DFT results

At the r2SCAN + Landauer transport level, NiAl (CsCl prototype) with Al replaced by Co at the Σ5 [001](210) STGB (solute coverage of 1.36 nm⁻²) (remark: this method missed its lab check on pure metals' clean boundaries; what a magnetic solute adds depends strongly on the functional; the functionals differ on the solute's moment; may not be converged) shows a specific resistance of one spin channel alone (spin up) of 1.73 fΩ m² and a specific resistance of one spin channel alone (spin down) of 1.82 fΩ m².
At the LDA + Landauer transport level, the fcc Rh Σ3(112)[1-10] symmetric tilt GB with Mn solute (solute in place of Rh, solute density per area 2.83 nm⁻²) (remark: the same calculation in r2SCAN missed its lab check on pure metals' clean boundaries; the solute hardly binds there; the solute's site lies off the boundary plane; what a magnetic solute adds depends strongly on the functional; may not be converged) shows a specific resistance of one spin channel alone (spin up) of 0.815 fΩ m² and a specific resistance of one spin channel alone (spin down) of 1.02 fΩ m².